{"formula": "Zn and Ti co-doped wurtzite AlN (25% and 25% of cation sites, respectively)", "case": "fully relaxed, one Al24Zn12Ti12N48 SQS, uniform switching through the layered hexagonal (P6_3/mmc) structure", "xc": "r2SCAN", "remark": "the same calculation in r2SCAN+rVV10 missed its lab check; real films switch at far lower fields", "intrinsic coercive field for forward switching, from the steepest slope of the energy path [MV/cm]": 17.0, "intrinsic coercive field for backward switching, from the steepest slope of the energy path [MV/cm]": 16.2}
{"formula": "O at the Σ27 (115)[1-10] symmetric tilt grain boundary in fcc Cu", "case": "one solute atom per 1.00 nm²", "xc": "PBEsol", "remark": "only its sign in r2SCAN was checked against measurements", "Rice-Wang change in work of separation per solute atom, solute at its most stable site on either fracture surface (negative if embrittling) [eV]": -1.59}
{"formula": "wurtzite ZnO with Na on 8.33% of the cation sites and Ga on 8.33% of the cation sites", "case": "stress-free, one quasi-random Zn40Na4Ga4O48 cell", "xc": "PBEsol", "remark": "not checked against measurements; the gap is narrow, which makes responses unsure", "squared thickness-mode coupling factor k_t² [%]": 8.3}
{"formula": "monoclinic HfO2", "sg": "P21/c", "case": "Al on Hf's site, charge -1, no free-carrier scattering, 1e20 defects/cm³", "xc": "HSE06 (partly with r²SCAN force constants) + T-matrix and Boltzmann transport", "remark": "the same calculation in r2SCAN missed its lab check on dopants that give free carriers; the defect's scattering is probably a little low; the host's anharmonic force constants fit less well than usual", "average phonon-defect scattering rate at 1.5 THz due to force-constant changes only [ns⁻¹]": 5.1, "average phonon-defect scattering rate at 2 THz due to force-constant changes only [ns⁻¹]": 47, "average phonon-defect scattering rate at 3 THz due to force-constant changes only [ns⁻¹]": 82, "average phonon-defect scattering rate at 4 THz due to force-constant changes only [ns⁻¹]": 66, "average phonon-defect scattering rate at 6 THz due to force-constant changes only [ns⁻¹]": 70, "average phonon-defect scattering rate at 8 THz due to force-constant changes only [ns⁻¹]": 88}
{"formula": "oxygen vacancy point defect sitting on the 180° wall between ferroelectric domains, wall plane (100), in the tetragonal phase of PbTiO3", "case": "SrTiO3-clamped a and b axes, net charge +2 on the defect, crystal coordinates (0, 0.5, 0.5) in the non-polar parent cell, defect density on the wall 1 per 65 Å², wall moving as a whole flat front", "xc": "PBEsol on r²SCAN+rVV10 geometries", "remark": "not checked against measurements; uncorrected for its images' field, which can attract the wall", "domain-wall step barrier through the defect, easier direction [eV]": 0.224, "harder-direction activation barrier for a domain-wall step across the defect [eV]": 0.425, "ΔE_barrier for the DW to pass the defect, overall, easier direction [eV]": 0.596, "largest overall uphill energy for the domain wall to get past the defect, harder of the two directions [eV]": 0.597}
{"formula": "gas-phase ion-pair formation e⁻ + Cu(acac)(CNMe) → Cu(CNMe)⁺ + acac⁻ + e⁻", "case": "CNMe: methyl isocyanide, acac: acetylacetonato", "xc": "B2GP-PLYP-D3(BJ)//ωB97X-D3(BJ)", "remark": "not checked against measurements", "E_th (thermochemical, 0 K) [eV]": 7.29}
{"formula": "underdense amorphous InGaZnO4 of density 4.75 g/cm³", "case": "H atom (neighbours Ga at 1.63 Å (which has 3 O), In at 1.89 Å (4 O); nearest O at 2.72 and 2.76 Å) at an O vacancy holding one H (charge 0; as H on metal; the missing O was bonded to 2 In and 1 Ga; nearest metals Ga at 1.7 Å, In at 1.9 Å, Ga at 3.3 Å, In at 3.4 Å and Zn at 3.7 Å)", "xc": "r2SCAN", "remark": "a learned potential made the glass; this form is never the stable one in HSE06", "local s spin magnetization inside the PAW sphere [electrons]": 0.002}
{"formula": "gas-phase reaction Ru(CH2CHCHCH2)(CO)3 → Ru(CH2CHCHCH2)(CO)2 + CO", "xc": "CCSD(T)//PBE0-D3(BJ)", "remark": "the same calculation in ωB97M-V missed its lab check", "298 K enthalpy of reaction [kJ mol⁻¹]": 163.7}
{"formula": "aqueous [CoCl4]²⁻", "case": "tetrahedral, quartet", "xc": "ωB97M-V/SMD//B3LYP-D4 with 12 explicit outer waters", "sum of IAO charges on the outer-shell water molecules [e]": -0.40}
{"formula": "Sn substituting for one Mo atom at a depth of 1.4 Å in Mo(100)", "xc": "rev-vdW-DF2", "remark": "this method missed its lab check on pure metals", "substitution energy referenced to solid α-Sn and solid Mo [eV]": 0.45, "E_seg (vs. equivalent site 4.6 Å deep, negative when this site is preferred) [eV]": -0.60}
{"formula": "aqueous conversion of [RuF4(H2O)2]⁻ (octahedral, doublet) to [RuF4]⁻ (square planar, quartet)", "case": "liquid water as the balancing species", "xc": "r²SCAN-D4/SMD//B3LYP-D4 with no outer waters", "remark": "not checked against measurements", "change in standard Gibbs free energy at 25 °C [kJ mol⁻¹]": -12.3}
{"formula": "pristine W(110)", "case": "reaction [S]* + SiH2(NEt2)2 → NEt2* + [S]SiH2(NEt2) (SiH2(NEt2)2 = bis(diethylamino)silane) at a full inhibitor layer of butanethiol (bound by BuSH → C4H9* + S* + ½ H2; 2.7 per nm²), 10 Pa gas pressure, 1.48 nm² cell", "xc": "transition-state theory on r²SCAN+rVV10", "remark": "not checked against measurements; from a constrained structure, not a true saddle; with estimated vibrations", "log10 of the pre-exponential factor for the reaction from the adsorbed state in s⁻¹ at 250 °C": 11.3, "log10 of the rate constant from the adsorbed state in s⁻¹ at 250 °C": -19.6}
{"formula": "bare GaN(10-10) slab", "case": "etch step (*N)2(*NH)GaCl → the surface without it + GaCl(g) (GaCl leaving; once the site has reacted with 1 HCl), supercell cross-section 0.99 nm²", "xc": "r²SCAN+rVV10", "remark": "it's only for a move to another site; the saddle covers only part of the step; the saddle may be that of another motion", "zero-point correction to the activation barrier [eV]": -0.08}
{"formula": "gas-phase dissociative ionization e⁻ + TaEt → Ta⁺ + C2H5 + 2 e⁻", "xc": "B2GP-PLYP-D3(BJ)//ωB97X-D3(BJ)", "remark": "not checked against measurements; an atom's spin-orbit lowering may be too small", "E_th (thermochemical, 0 K) [eV]": 9.94}
{"formula": "polar orthorhombic (Pca21) ZrO2 with Gd on 6.25% of the cation sites, Sc on 6.25% of the cation sites and compensating vacancies on 3.12% of the O sites", "case": "stress-free, one quasi-random Zr28Gd2Sc2O62 cell, single domain, axis 1 the long one and 3 along the polarization as counted from fluorite", "xc": "PBEsol", "remark": "not checked against measurements; a more distorted form of the stress-free polar phase is lower", "elastic constant C44 [GPa]": 67, "elastic constant C55 [GPa]": 64, "elastic constant C66 [GPa]": 92}
{"formula": "one N atom replacing one O atom in amorphous In-Ga-Zn oxide (In:Ga:Zn atomic ratio 3:2:1)", "case": "host O site with Ga/In/In/Zn neighbours originally at 1.91/2.17/2.21/2.24 Å", "xc": "HSE06 (relaxed in HSE06)", "remark": "a learned potential made the glass; not checked against measurements, and a related check on crystals missed; one site in one model", "effective U parameter (correlation energy) [eV]": 0.12}